Simulation summary

formula, space group, system, method, remark, result
calcium molybdenum manganese phosphide (CaMoMnP₂), "I4̄m2, No. 119", on the lattice of CaCrMnP2, r2SCAN, doubtful: it relaxed to a cell whose proportions differ from the given one's by over 8%, magnetic moment per atom 0.63 μ_B/atom
barium lithium hafnium selenide (BaLi₂HfSe₄), "I4̄2m, No. 121", -, PBEsol, -, transverse wave speed c_T in a polycrystalline solid 1.607 km s⁻¹; Debye temperature from elastic constants 180.7 K
TaW2ReS8, Cm, "+2% uniaxial strain along [001], other dimensions held", r2SCAN+D3(BJ), -, mean distance to the closest neighbouring atom 2.410 Å; shortest S–neighbor distance in the first coordination shell 2.395 Å; longest S bond length in the first coordination shell 2.458 Å
La2Cu6Al, P-3m1, -, r2SCAN, -, cell parameter a 5.526 Å; lattice parameter c 5.924 Å; theoretical density 7.272 g/cm^3; mean distance to the closest neighbouring atom 2.619 Å
antimony arsenide (SbAs), "C2/c, No. 15", -, HSE06+D3(BJ), doubtful: it includes the strain energy of another functional's geometry, enthalpy of formation 0.05 eV per atom
Mg2LaNbO6, C2/m, -, r2SCAN, -, average electron effective mass 0.74 m_0
InAg₂Sn₄ intermetallic, "C2/m, No. 12", -, PBEsol, -, enthalpy of formation 0.03 eV per atom
hafnium titanium selenide (HfTi₂Se₆), "C2/m, No. 12", -, r2SCAN+D3(BJ), -, average distance from the Hf site to its 6 nearest neighbors 2.640 Å
strontium telluride (Sr₄Te₃), "R3̄m, No. 166", -, HSE12, -, computed band-gap energy 0.00 eV
A15 V3Ge, Pm-3n, +1.8% shear strain between [110] and [001], r2SCAN+D3(BJ)-ATM, -, DOS near E_F (about ±0.2 eV) 1.398 states/eV per atom; strain-induced change in total energy 0.492 meV atom⁻¹; σ_shear 0.841 GPa
Ni₃Pt₄Cu intermetallic, "P4/mmm, No. 123", at 10 GPa, HSE06, -, computed band-gap energy 0.00 eV
Ge₃S₂Te₄, "P3m1, No. 156", -, r2SCAN+rVV10, -, cell parameter a 3.668 Å; lattice parameter c 19.61 Å; theoretical density 5.760 g/cm^3; mean distance to the closest neighbouring atom 2.656 Å; shortest Ge–neighbor distance in the first coordination shell 2.490 Å; longest Ge bond length in the first coordination shell 2.784 Å
VHfSi₄C₆, "Cm, No. 8", -, PBEsol, -, enthalpy of formation 0.00 eV per atom
RhNi7, Fm-3m, -, r2SCAN, -, magnetic moment per atom 0.76 μ_B/atom
SmMn₂Sn₂ intermetallic, "I4/mmm, No. 139", -, HSE06, not the ground state, DOS near E_F (about ±0.2 eV) 0.337 states/eV per atom; spin polarization around the Fermi energy 29.57 %; max. atomic spin moment m_s 5.856 μ_B
Cu12In3Sn, P4/mmm, -, PBEsol, -, DOS near E_F (about ±0.4 eV) 0.296 states/eV per atom